{"compound": "m-hafnium(IV) oxide", "system": "pair made of H at an interstitial site and H at an interstitial site (H_i–H_i), net magnetization 1 μB (q = -1), 0 μB (q = -2), metastable geometry for q = -2", "method": "r2SCAN meta-GGA", "remark": "one charge is never the lowest (negative U); the pair isn't bound at some charges; such energies were too low in their lab check", "vertical photoionization energy (electron release from charge -2) [eV]": 3.75}